Calculated properties

the intermediate in the aqueous cleavage of the B-O bond of B(OH)2-OSi(OH)3 (a cluster model of borosilicate glass) by HF2⁻ (4 further explicit waters, etchant at 1 mol/L, associative path; at this point: adduct) was studied in ωB97M-V/SMD//B3LYP-D4, where its B-O Wiberg bond order (bond to the leaving group) equals 0.76, its intrinsic atomic orbital charge on the central B equals 0.93 e, its intrinsic atomic orbital charge on the leaving O equals -0.91 e and its B-F Wiberg bond order (new bond) equals 0.68. Within ωB97M-V/SMD//B3LYP-D4, the first intermediate in the aqueous cleavage of the B-O bond of B(OH)2-OSi(OH)3 (a cluster model of borosilicate glass) by HF (4 further explicit waters, etchant at 1 mol/L, associative path; at this point: adduct) is found to have a B-O Wiberg bond order (bond to the leaving group) of 0.77, an intrinsic atomic orbital charge on the central B of 0.95 e, an intrinsic atomic orbital charge on the leaving O of -0.92 e and a B-F Wiberg bond order (new bond) of 0.69.